At the DFT (r2SCAN) level, interstitial Co in Al7BN8 in Cm (an ordered alloy) shows a distance from the Co atom to its nearest neighbour, N (charge +3) of 1.98 Å, a distance from the Co atom to its nearest neighbour, B (charge +1) of 1.86 Å, a distance from the Co atom to its nearest neighbour, B (charge 0) of 1.77 Å and a distance from the Co atom to its nearest neighbour, B (charge -1) of 1.76 Å.